Calculated properties

TASK on r2SCAN geometries predicts that germanium-doped cubic BN (space group F-43m), 6.25% N-site substitution, 5.3×10²¹ cm⁻³ (periodically repeated neutral impurity with -43m point symmetry, at the pure host's r2SCAN lattice constants, SOC not included) (remark: not checked against measurements; another form is close in energy, and other methods may prefer it; its carriers are neither clearly free nor bound; the valence band edge is ill-defined) has a calculated mean energy of the minority-spin Ge p level in the gap above the valence band edge of 2.01 eV, a calculated lower edge of the minority-spin Ge p in-gap level relative to the valence band maximum of 1.59 eV, a calculated top of the minority-spin Ge p impurity band in the band gap, measured from the valence band maximum of 2.52 eV, an occupation of the Ge p level in the gap, minority spin of 69 % and a Ge site projection of the spin-minority Ge p-derived gap state of 36 %.